Computed values

MoAsP (Pca21), 2 + 2 superlattice / DFT-HSE06 / mean atomic volume 16 Å³/atom
Fe4Pt6CoNi (P4/mmm), 1 + 1 superlattice / EAM (force field) / mean atomic volume 13 Å³/atom